[DFT (r2SCAN)] 4H-silicon carbide [P63mc], pair made of a C monovacancy and vanadium replacing Si, on the hexagonal C and hexagonal Si sites, net moment 2 μB at charge +1 and 1 μB at charge 0 (remark: the spin is unsure; such values missed their lab check): ΔE_rel at q = +1, initial geometry q = 0 = 0.46 eV, Huang–Rhys factor on the q = +1 potential energy surface, starting from the q = 0 structure = 9.9, accepting-mode phonon energy ħΩ for charge state +1, along the +1/0 configuration coordinate = 41 meV, ΔE_rel at q = 0, initial geometry q = +1 = 0.46 eV, Huang–Rhys factor on the q = 0 potential energy surface, starting from the q = +1 structure = 9.4, accepting-mode phonon energy ħΩ for charge state 0, along the +1/0 configuration coordinate = 43 meV
[LDA + Kubo-Greenwood on PBEsol geometries] ruthenium aluminide [Pm-3m], random distribution of Re on the Al sublattice, 11.8 defects per 100 lattice sites, i.e. 24% of the Al sublattice, static lattice, directionally averaged: ρ0 = 177 μΩ·cm, specific residual resistivity of the defects ρ0/c = 15 μΩ cm per % of sites
[B3LYP-D4/C-PCM] first transition state in the aqueous cleavage of the Si-Si bond of Si(OH)-Si at a corner of a ten-atom cage cut from silicon and capped with H, as on a (111) face (a cluster model of silicon) by water (helped by NH3), 3 further explicit waters, etchant at 1 mol/L, direct path with no adduct; at this point: Si-O forms, Si-Si breaks and H transfer: Si-Si bond distance (bond to the leaving group) = 2.495 Å, imaginary frequency magnitude = 729 cm^-1, Si···O distance for the bond being formed = 1.962 Å, angle between the forming bond and the leaving-group bond = 175 degrees
[rev-vdW-DF2] clean rutile SnO2 (110) surface, ordered monolayer of the phosphonic acid C6H6F9O3P (R-PO(OH)2 → RPO3H* + H*, R = 1H,1H,2H,2H-perfluorohexyl, H* on a surface anion), 3.11 molecules/nm², 2 per cell (remark: this kind of calculation missed its lab check; sensitive to the slab's thickness; such changes were mostly too negative; a proton has passed between the heads, so the equation gives their average form): ΔWF upon coating (vacuum-level offset, band bending not included) = 0.12 eV
[hybrid DFT (HSE06)] w-aluminum nitride, point defect Al_i, μ_tot(q = +1) = 0 μB, μ_tot(q = 0) = 1 μB (remark: such values missed their lab check): emission linewidth at 0 K for hole capture by the 0 charge state = 0.51 eV
[r2SCAN on HSE06 geometries] wurtzite ZnO [P63mc], Ag on Zn's site next to a vacancy of Zn, charge -2, spin 1/2, about Cs symmetry, nucleus: O with 4 Zn at 1.95 to 1.98 Å, 4.75 Å from the atom with the most spin, mean of 2 alike: CQ(¹⁷O) = 0.51 MHz, site spin magnetisation (Voronoi-cell integration) = 0.009 electrons
[ωB97X-D3(BJ)] gas-phase abstraction pathway from W(CH3)6 + H to W(CH2)(CH3)5 + H2: r(C–H) of the reacting bond in the first reactant = 1.10 Å, C-H Mayer BO (reacting bond, reactant 1) = 0.94, W Hirshfeld charge (first reactant) = 0.64 e, partial charge on the reacting carbon atom of the first reactant (Hirshfeld) = -0.24 e
[RPBE on r2SCAN geometries] freestanding 1LG, one impact of a neutral 50 eV Ar atom, normal incidence, impact parameters 0.76 Å and 0.86 Å to two topmost C atoms, T = 0 K, at maximum force on the projectile (remark: not checked against measurements; one trajectory, not a mean): potential energy relative to the slab at rest and the projectile at infinity = 22.61 eV
[DFT (r2SCAN)] Cu3Al [Pmmn], free-standing 1.47 nm thick (100) film, with the a axis shorter than b, 7 atomic layers (remark: not checked against measurements): per-atom excess energy E_exc vs. bulk (0 K) = 0.153 eV/atom, effective surface energy γ_eff at 0 K (excess energy per nominal area) = 1.49 J/m^2
[RPBE on r2SCAN+rVV10 geometries] zero-bias junction of w-AlN(0001) with Ti-terminated TiN(111) on both sides, 8 cation planes thick, rock-salt TiN strained to fit the film, abrupt single-domain model, with 1/3 N added for each outermost cation at its top interface, polarized toward the top interface (remark: the same calculation in HSE06 missed its lab check): conduction-band offset from the electrode Fermi level (P away from the interface) = 1.84 eV, Schottky barrier for electrons ΦBn (P toward the contact) = 2.68 eV, hole injection barrier at the electrode from which the polarization points away = 2.52 eV, hole barrier height for polarization directed toward the interface = 1.69 eV
[RPBE+D4] F diffusion along the coincidence interface of Rh(111) with two sheets of graphene, supercell with 13:16 surface unit cells, rotation angle 13.9°, in-plane strains in graphene of -1.6% and -1.6% (remark: the same calculation in r2SCAN missed its lab check; an idealized interface; its electronic state is unsure; its dispersion energy is unsure): relative energy of substitutional F, referenced to the most stable F state there = 0.93 eV, relative energy of interstitial F, referenced to the most stable F state there = 0.00 eV
[HSE06-D3(BJ)//r2SCAN+rVV10] otherwise Cl-covered Ge(001)-2×1, reaction Si3H8(g) → Si2H5* + SiH3* (dissociative adsorption) at the two atoms of one dimer (bare Ge and bare Ge), 2.56 nm² cell (remark: r2SCAN+rVV10 missed its lab check on barriers; one fragment hasn't reached its own site): activation energy from the adsorbed state = 0.39 eV, effective energy barrier (largest climb from any state to any later state on the path) = 0.39 eV
[r2SCAN-D4/SMD//B3LYP-D4] the aqueous cleavage of the W-O bond of WO2(OH)-OWO2OH (a cluster model of WO3) by H2SO4, 3 further explicit waters, etchant at 1 mol/L, its parts already together, a path on which the metal first binds the new group (remark: this method missed its lab check; includes the metal's uptake of water; the metal may hold too few waters; forms with a further bridge, which can be much lower, were left out): Gibbs free energy of the reactant complex relative to the separated reactants at 25 °C = -30.5 kJ mol⁻¹, activation free energy from the separated reactants to the first transition state (W–O bond formation) at 25 °C = -25.3 kJ mol⁻¹, ΔG of TS2 vs. separated reactants (W–O formation, 25 °C) = -24.7 kJ mol⁻¹, ΔG(separated reactants → Int2) at 25 °C, with the bond still intact and a new ligand other than water on the metal = -48.0 kJ mol⁻¹, G_rel of the 3rd TS (W-O bond-breaking step, T = 25 °C, zero at isolated reactants) = -10.0 kJ mol⁻¹
[PBEsol ΔSCF on r2SCAN+rVV10 geometries] clean (111) surface of Cu2O, surface Cu atom (bonded to H and O; 1.1 Å below the adsorbate-free surface's top heavy atom; one of 3 alike) beside reacted trisilylamine (split into H8NSi3 (on Cu and O) and H (on Cu)), coverage 0.81 × 10¹⁴ cm⁻² (remark: its lab check passed, but had no case like this; another termination may be more stable; the surface is metastable, as it has a lower form; other products may be lower; less sure for a transition metal in a compound): copper 2p3/2 core-electron binding energy shift (ΔCEBE) from the same level in the substrate = 0.60 eV
[r2SCAN+rVV10] short-circuited capacitor of tetragonal P42/nmc ZrO2(100) with Ta-terminated TaN(111) electrodes, 8 cation planes, film clamped to the polar phase's lattice, pseudocubic indices, fourfold axis in-plane along the polar phase's long axis, rock-salt TaN strained to the film, abrupt single-domain model (remark: not checked against measurements; an electrode reconstructed): abs(Ez) in the film = 1.2 MV/cm
[HSE06 on r2SCAN geometries] interstitial Mo in amorphous WO3, charge state +6, EF at midgap, averaged over the lowest-energy site of each cell (remark: not checked against measurements; a learned potential made the glass; the glass settled further in some cells): solution energy relative to a free Mo atom = -14.75 eV
[DD-PBE0 on HSE06 geometries] zircon-type ZrSiO4, point defect V_O, charge +1, spin 1/2, about Cs symmetry, nucleus: Zr with 7 O at 2.08 to 2.23 Å, 3.13 Å from the atom with the most spin (remark: this charge is never the stable one; the isotropic part lacks core polarization): axial hyperfine parameter b of ⁹¹Zr (defined by A∥ = a + 2b) = -2.49 MHz
[r2SCAN-D4/SMD//B3LYP-D4 with no outer waters] aqueous conversion of [Ti(C2H8O7P2)(OH)2(H2O)2]²⁺ (octahedral, singlet, ligand bound by 2 phosphoryl O, protonated at alcohol O and phosphoryl O ×4) to [Ti(C2H8O7P2)(OH)2(H2O)3]²⁺ (octahedral, singlet, ligand bound by 1 phosphoryl O, protonated at alcohol O and phosphoryl O ×4), balanced by liquid water; ligand, in any protonation state: 1-hydroxyethane-1,1-diphosphonate (remark: not checked against measurements): ΔG⦵ at 25 °C = 9.5 kJ mol⁻¹
[ωB97M(2) with measured sublimation enthalpies] reaction Pt(CH3)2(cod)(g) + 29 H2O2(g) → Pt(s) + 10 CO2(g) + 38 H2O(g), cod: 1,5-cyclooctadiene (remark: the same calculation in ωB97M-V missed its lab check): ΔH_298K for the reaction = -96.54 eV
[DFT (r2SCAN)] interstitial-type O defect near the boundary of non-crystalline Al2O3 on non-crystalline In3GaZn2O8, 2.5 Å into the amorphous In3GaZn2O8 from interface 2, bonded to 1 Ga + 2 In + 1 Zn at charge +1, bonded to 3 In + 1 Zn at charge -2 (remark: one site in one model; shallow levels aren't counted): preferred charge state for a Fermi level at the valence band top of amorphous In3GaZn2O8 = 0.00 e, stable charge state with the Fermi level at the conduction band minimum of a-In3GaZn2O8 = -2 e
[r2SCAN with half a core hole] low-density amorphous structure of InGaZnO4 at 5.24 grams per cubic centimetre, O atom (neighbours Ga at 1.81 Å (which has 4 O), Zn at 1.87 Å (3 O), Zn at 1.98 Å (4 O)), undefected host, quenched structure no. 6, broadening width 1 eV, energies corrected to reproduce the experimental peak in ZnO (remark: such values missed their lab check; a learned potential made the glass): photon energy at which the O K-edge absorption cross section first reaches 0.25 Mb = 532.28 eV, O K-edge XAS centroid (528–548 eV) = 538.90 eV, energy position E_max of the only O K-edge XAS maximum = 536.2 eV
[hybrid DFT (HSE06)] MgO [Fm-3m], F on O's site next to Sc on Mg's site, charge +1, spin 1/2, about C2v symmetry, nucleus: O with 5 Mg at 2.10 to 2.17 Å and 1 Sc at 2.12 Å, 2.12 Å from the atom with the most spin, mean of 2 alike: smallest-magnitude principal value of the ¹⁷O hyperfine tensor = 0.64 MHz, ¹⁷O principal hyperfine coupling constant (middle by magnitude) = 2.11 MHz, ¹⁷O HFC principal value Aii (greatest in magnitude) = 2.32 MHz, core-polarization contribution to the ¹⁷O isotropic hyperfine coupling constant = -0.99 MHz
[r2SCAN on HSE06 geometries] ordered Hf0.5Zr0.5O2 [Pc], (Ta_Hf + Mg_Hf) complex, polar orthorhombic phase, Hf and Zr in alternate (001) planes, charge 0, spin 1/2, about C1 symmetry, nucleus: Ta with 7 O at 1.87 to 2.26 Å, part of the defect, 3.76 Å from the atom with the most spin (remark: transition-metal guests' couplings missed their lab check; the isotropic part lacks core polarization; in a test radical the isotropic part was over 25% off the all-electron value): anisotropic hf constant b(¹⁸¹Ta) (defined by A∥ = a + 2b) = -0.29 MHz
[DFT (r2SCAN)] amorphous In-Ga oxide (In:Ga = 1:2), Ga atom (neighbours O at 1.81, 1.84, 1.85 and 1.85 Å; nearest metal In at 3.07 Å; 2.44 Å from the defect) at interstitial H (charge +1; as a hydroxyl; nearest metals Ga at 2.4 Å, In at 2.8 Å, Ga at 2.8 Å, In at 3.0 Å and Ga at 3.1 Å) (remark: not checked against measurements; a learned potential made the glass; without the cell's charged background, about 0.2 eV higher per unit of positive charge; with the core hole its sign may differ): Ga 1s XPS binding energy shift (initial-state approximation) referenced to the mean of all Ga sites in the defect-free film = 0.07 eV, Ga 1s binding energy shift in the initial-state approximation, relative to the same atom without the defect = 0.53 eV